Calculated properties

According to SevenNet-l3i5 (machine-learned potential), Sb2 Sr1 Zn2 (No. 164) ([11-20] axis strained uniaxially by +1.5%) has a ΔE vs. the undeformed cell of 0.928 meV per atom and a uniaxial stress σ (positive in tension) of 0.697 GPa.

According to DFT (PBE), ordered NbAs0.5P0.5 (No. 44) ([010] axis strained uniaxially by +3%) has a DOS within ~0.2 eV of EF of 0.171 states/eV per atom.

At the DFT-LDA level, Zn5STe4 (R3m) shows a ρ_calc of 5.693 g/cc, a ⟨dNN⟩ of 2.507 Å, a cell parameter a of 4.158 Å, a lattice constant c of 50.81 Å and an average distance from the Zn site to its 4 nearest neighbors of 2.547 Å.

According to DFT (PBE), Al1 Au1 Lu1 (No. 216) has a V/N of 23.1 A^3/atom.